r²SCAN+rVV10 predicts that Na2Po5 [C2/m] has a mean interband ε2 from 800 to 2500 nm of 16.